amorphous InGaZnO4 of low density (5.24 g/cm³), In atom (bonded to 5 O at 2.05 to 2.30 Å), defect-free, quenched sample 3
functional: r²SCAN
remark: such values missed their lab check, which had only other elements; a learned potential made the glass
¹¹⁵In quadrupole coupling C_Q (eQV_zz/h): -107 MHz
η_Q: 0.88